La8Bi3AsTe4 (R-3m) | r2SCAN+rVV10 | Te 5s contribution to N(E$_F$) in states per eV per Te atom: 0.004 | Te 5p contribution to N(E$_F$) in states per eV per Te atom: 0.063
Ti2Pd9Pt (P4/mmm) | r2SCAN | position of the reflectivity dip: 450 nm | reflectivity at the dip: 63 %
orthorhombic Ca$_2$O$_3$Pd (Immm) | r2SCAN | electric field gradient V$_{zz}$ at Ca: -2.00 ×10²¹ V/m² | EFG asymmetry parameter η at the Ca site: 0.26 | magnitude of the Ca quadrupole coupling constant: 1.97 MHz | highest Ca NQR frequency: 0.419 MHz
monoclinic Ga$_3$IrY$_3$ (C2/m) | r2SCAN | C$_{abs}$/V of a small sphere in water (400–700 nm): 18 μm²/μm³ | C$_{abs}$/V of a small sphere in water (700–1350 nm): 6.2 μm²/μm³
orthorhombic AlCa$_2$MnSe$_5$ (Cmc2$_1$) | HSE06 | calculated E$_g$: 0.0 eV
rhombohedral AgBa$_2$P (R3m) | r2SCAN+rVV10 | formation energy from the elements: -0.7 eV per atom
monoclinic Ge$_2$PPd$_8$ (C2/m) | r2SCAN | reflectance (λ = 450 nm): 49 % | reflectance (λ = 550 nm): 54 % | reflectance (λ = 633 nm): 55 % | reflectance (λ = 650 nm): 55 %
hexagonal CaIn$_3$Y$_5$ (P6$_3$/mcm) | r2SCAN | volume per atom: 29 A^3/atom